Within ωB97X-D3(BJ), gaseous BeO⁺ (doublet, cation of: beryllium monoxide) is found to have a distance between the beryllium and oxygen atoms of 1.427 Å. gaseous Be(OH)2 was studied in PBE0-D3(BJ), where its distance from the central Be to the ligand O atom equals 1.424 Å, its central Be atomic charge from intrinsic atomic orbitals equals 1.67 e and its q(Be) of the central atom from Bader analysis equals 1.74 e.